Calculated properties

gaseous NbCl4(NHtBu), name: (tert-butylamido)tetrachloroniobium
functional: ωB97M-V//ωB97X-D3(BJ)
N 2p contribution to the orbital from which the electron is removed in vertical ionisation: 50 %
Cl 3p contribution to the orbital from which the electron is removed in vertical ionisation: 28 %
C 2p contribution to the orbital from which the electron is removed in vertical ionisation: 12 %
Nb 4d contribution to the orbital from which the electron is removed in vertical ionisation: 6 %
root-mean-square orbital radius r_rms of the electron removed by vertical ionization: 2.1 angstrom

gaseous Hf(NMe2)3(NSi2H6), name: tris(dimethylamido)(disilylamido)hafnium
functional: ωB97M-V//ωB97X-D3(BJ)
N 2p contribution to the orbital from which the electron is removed in vertical ionisation: 70 %
H 1s contribution to the orbital from which the electron is removed in vertical ionisation: 18 %
Hf 5d contribution to the orbital from which the electron is removed in vertical ionisation: 7 %
root-mean-square orbital radius r_rms of the electron removed by vertical ionization: 1.7 angstrom